Computed values

Formula; Space group; System; Functional; Remark; Result
atomic Al adsorbed on Al/Rh-terminated RhAl(110); -; -; r²SCAN+rVV10//rev-vdW-DF2; the same calculation in rev-vdW-DF2 missed its lab check; ΔE_form vs. Al(s) -0.55 eV
dissociation of adsorbed CCHCHC(C)O into adsorbed CCHCHCC and O on Ir(211); -; -; rev-vdW-DF2; not checked against measurements; ΔE_rxn (species adsorbed separately) -0.21 eV
SiMe3(NMe2) adsorbed on bare InP(110); -; non-dissociative adsorption, θ = 0.68 nm⁻²; rev-vdW-DF2//r²SCAN+rVV10; the same calculation in r2SCAN+rVV10 missed its lab check; adsorption energy E_ads (negative = exothermic) -0.97 eV
o-HfO₂; Pca2₁; point defect Ta_Hf, spin magnetic moments of 0 and 1 μB in charge states +1 and 0, respectively; r²SCAN; such energies were too low in their lab check; "vertical PL energy, conduction band electron captured by the defect at q = +1 0.22 eV; vertical photoionization energy for electron emission from charge state 0 1.83 eV; vertical transition energy for radiative hole capture, initial charge state 0 3.11 eV; vertical photoionisation energy for hole release from charge state +1 4.71 eV"
gas-phase reaction HfCl3(OtBu) → HfCl3 + OtBu; -; -; a collision-limit estimate on r²SCAN-D4//PBE0-D3(BJ); not checked against measurements; "upper bound on log10(k∞/s⁻¹) at 200 °C -36.8; upper bound on log10(k∞/s⁻¹) at 300 °C -27.0; upper bound on log10(k∞/s⁻¹) at 400 °C -20.1"
aqueous conversion of [Ti(C2H3O2)(OH)3(H2O)] (distorted octahedral, singlet, ligand bound by 2 carboxyl O) to [Ti(C2H3O2)(OH)3(H2O)2] (octahedral, singlet, ligand bound by 1 carboxyl O); -; "balanced by liquid water; ligand, in any protonation state: acetate"; LC-ωPBE-D3(BJ)/SMD//B3LYP-D4 with no outer waters; not checked against measurements; ΔG°(25 °C) 17.8 kJ/mol
Cl-covered Si(111); -; reaction SiCl2(g) + Cl* → SiCl3* (insertion in a surface bond) at a surface Si atom, 1.15 nm² cell; transition-state theory on HSE06-D3(BJ)//r²SCAN+rVV10 with a ωB97M-V cluster correction; not checked against measurements; "base-10 logarithm of the per-site rate (s⁻¹, per free site) of barrier crossing from the gas at 1 Torr and 400 °C -5.8; base-10 logarithm of the per-site rate (s⁻¹, per free site) of barrier crossing from the gas at 1 Torr and 600 °C -4.2; base-10 logarithm of the per-site rate (s⁻¹, per free site) of barrier crossing from the gas at 1 Torr and 800 °C -3.2; base-10 logarithm of the per-site rate (s⁻¹, per free site) of barrier crossing from the gas at 1 Torr and 1000 °C -2.5; log10[k(400 °C)/s⁻¹], starting from the adsorbed state 2.5; log10[k(600 °C)/s⁻¹], starting from the adsorbed state 4.4"
•Ga≡N3 defect near the Al₂O₃/Al₀.₂₅Ga₀.₇₅N(0001) interface; -; 0.9 Å into the Al0.25Ga0.75N from interface 1, the Ga face, (0001), of Al0.25Ga0.75N against Al2O3, total charge 0, reaction: Ga• + NH3 → Ga-NH2 + H; RPBE; "one path at one site in one model; the released atom ends up bonded, not free; not checked against measurements"; reverse activation energy 0.34 eV
β-Si₃N₄(0001) with 6.0 OH and 6.0 NH per nm², after Cl-for-OH exchange at 2.0 per nm²; -; reaction OH(surface) + HCl(g) → Cl(surface) + H2O(g), lateral cell area of 1.50 nm²; HSE06//r²SCAN+rVV10; "not checked against measurements; the starting surface has a lower form"; "coverage-averaged reaction energy, 0 → this coverage 0.26 eV; average reaction energy from 0.7 per nm² to this coverage 0.24 eV"
substitutional N on the O site in amorphous In-Ga-O (In:Ga = 1:5); -; relative to half a molecule each of N₂ and O₂, electron chemical potential at the CBM, O site with original nearest neighbours Ga at 1.87, 1.89 Å and In at 2.13 Å; DD-PBE0; "a learned potential made the glass; not checked against measurements, and a related check on crystals missed; one site in one model"; "formation energy at charge +1 6.07 eV; formation energy at charge -1 2.87 eV"
amorphous InGaZnO₄ (a-InGaZnO₄); -; "O atom (bonded to 1 In, 1 Ga and 2 Zn; 2.99 Å from the defect) at interstitial H (charge +1; as a hydroxyl; nearest metals Ga at 2.4 Å, Zn at 2.5 Å, Zn at 2.7 Å, Zn at 2.8 Å and Ga at 3.0 Å)"; r²SCAN; "such values missed their lab check; a learned potential made the glass"; "NQCC C_Q for ¹⁷O -2.43 MHz; η (EFG) 0.86"
dissociation of adsorbed O₂ into 2 O adatoms on Rh(111) at an acetylacetonate coverage of 1.9 nm⁻²; -; 1.57 nm² cell, acac: acetylacetonate; harmonic transition-state theory on r²SCAN+rVV10//rev-vdW-DF2; "the same calculation in rev-vdW-DF2 missed its lab check on clean surfaces' barriers; any barrier to entering the layer is left out; the slab's lower magnetic state isn't used"; base-10 logarithm of the reaction probability per incident gas molecule at 300 °C, if not blocked by the layer 0.0
pristine Co(0001); -; "surface Co atom (bonded to 9 Co, and to 2 C of the adsorbate; 0.1 Å above the adsorbate-free surface's top heavy atom) beside intact adsorbed aniline, adsorption density 1.19 nm⁻²"; r²SCAN on r²SCAN+rVV10 geometries; -; "atoms-in-molecules (AIM) charge on Co in the ground state 0.11 e; Co Bader charge (core-hole state, incl. hole charge) 0.00 e; on-site spin magnetic moment μs of Co (ground state, no core hole) 1.66 Bohr magnetons; local spin moment of Co in the presence of the core hole 0.37 Bohr magnetons"
SiC; P6₃mc; substitutional Zr on the Si site at the (6,2) double Shockley stacking fault on the (0001) plane, polytype 4H, Zhdanov sequence running towards the Si face, q = 0, referenced to its cubic (k) site in the bulk; PBEsol on rescaled r²SCAN geometries (VASP); not checked against measurements; "site energy at 0.9 Å from the fault center toward the anion face (cubic stacking) 0.169 eV; segregation energy in a cubic-stacked layer 1.6 Å from the fault centre towards the cation face 0.168 eV; segregation energy in a cubic-stacked layer 4.1 Å from the fault centre towards the cation face 0.164 eV"
bare Ru(0001) surface; -; "reaction Ru(tmm)(CO)3 → Ru(tmm)(CO)2* + CO* (Ru(tmm)(CO)3 = tricarbonyl(trimethylenemethane)ruthenium) at a full inhibitor layer of bis(dimethylamino)dimethylsilane (bound by SiMe2(NMe2)2 → SiC6H17N2* + ½ H2; 1.9 per nm²), less one molecule per cell,, 1.57 nm² supercell, gas pressure 10 Pa"; transition-state theory on optB88-vdW//r²SCAN+rVV10; "not checked against measurements; from a constrained structure, not a true saddle; the product can fall back, so it assumes a further step that takes 1 s; with estimated vibrations"; "log10 of the net turnover frequency in s⁻¹ at 150 °C, neglecting competing reactions 3.0; log10 of the net turnover frequency in s⁻¹ at 250 °C, neglecting competing reactions 2.4; log10 of the net turnover frequency in s⁻¹ at 350 °C, neglecting competing reactions 2.1"
reaction SbBr₂(g) + e⁻ → SbBr⁺(g) + Br⁻(g) + e⁻; -; -; PBE0-D3(BJ)//ωB97X-D3(BJ); not checked against measurements; thermodynamic threshold (T = 0 K) 7.72 eV
gaseous SiH(OH)3; -; name: trihydroxysilane; binary-encounter-Bethe (BEB) theory on Hartree-Fock orbitals with an ωB97M-V threshold; "not checked against measurements; its ionization threshold is unsure"; "maximum of the total ionization cross section σ_ion(E) for electron collisions 7.88 Å²; electron energy at the peak of the ionisation cross section 92 eV"
bixbyite In2O3; Ia-3; Fe on In's site, charge +2, spin 3/2, on the In site with 6 O at a mean 2.18 Å, about S6 symmetry, nucleus: In with 6 O at 2.13 to 2.23 Å, 6.35 Å from the atom with the most spin, mean of 6 alike; PBEsol on HSE06 geometries; the isotropic part lacks core polarization; "isotropic part of the ¹¹⁵In hyperfine interaction -0.30 MHz; anisotropic ¹¹⁵In hyperfine interaction constant b (A∥ = a + 2b) 0.08 MHz"
the gas-phase dissociative electron attachment e⁻ + VO(NH2) → VO⁻ + NH2; -; -; B2GP-PLYP-D3(BJ)//ωB97X-D3(BJ); "not checked against measurements; spin-contaminated"; thermodynamic threshold (T = 0 K) 2.33 eV
cleavage of the Si-N bond in Si(NH₂)F₂-N(SiH₃)₂ (a Si3N4 model cluster) by aqueous F⁻; -; 3 additional explicit water molecules, 1 M etchant, associative mechanism; ωB97M-V/SMD//B3LYP-D4; this method missed its lab check; "electronic energy change from the isolated reactants to intermediate 3 (adduct) -67.6 kJ/mol; electronic energy of the fourth transition state relative to the separated reactants (Si-N breaks and H transfer) -52.5 kJ/mol; Eel(product complex) − Eel(separated reactants) -113.2 kJ/mol"
amorphous SiO₂ with a surface OH density of 4.1 nm⁻²; -; band of the O-H stretch of OH bonded to Si (2 modes per cell) at the reacting site before the step O-H* + SiH2I2 → O-SiH2I* + HI, lateral cell size 1.5 nm²; GGA-PBEsol; "such values missed their lab check in r2SCAN+rVV10; one small patch, and a learned potential made the glass"; harmonic vibrational frequency (intensity-weighted average) 3742 1/cm
HfSiO4; I41/amd; vacancy of Hf, charge -1, spin 1/2, about C1 symmetry, nucleus: Si with 4 O at 1.63 Å, 3.45 Å from the atom with the most spin; HSE; "this charge is never the stable one; the isotropic part lacks core polarization"; "isotropic hyperfine interaction with the ²⁹Si nucleus 1.08 MHz; axial spin-dipolar term b of the ²⁹Si A-tensor (A∥ = a_iso + 2b) -0.38 MHz"
L21 ScCu₂In; -; -; r²SCAN + spin-orbit coupling; not checked against measurements; "areal ballistic conductance for transport normal to the (001) plane 0.530 ×10¹⁵ S/m²; areal ballistic conductance for transport normal to the (110) plane 0.541 ×10¹⁵ S/m²; areal ballistic conductance for transport normal to the (111) plane 0.578 ×10¹⁵ S/m²; mean ballistic G/A, averaged over all planes 0.552 ×10¹⁵ S/m²"
reaction Al(CH3)2* + CuCl* → Al(CH3)2Cl* + Cu* on Cu(111); -; -; r²SCAN+rVV10//rev-vdW-DF2; this method puts whole depositions too far uphill; ΔE_rxn (species adsorbed separately) -0.12 eV